DFT results

TaH(CH3)3Cl adsorbed on the (110) facet of Al3Ta with Al as the terminating layer
functional: rev-vdW-DF2
Ta-Cl bond length within the adsorbate: 2.54 Å
Ta-H bond length within the adsorbate: 1.84 Å